Calculated properties

1. NiIr$_{2}$HfSi$_{4}$ (Pm, #6): DFT (PBE) mean Hf-site bond distance (CN = 15) 2.982 angstrom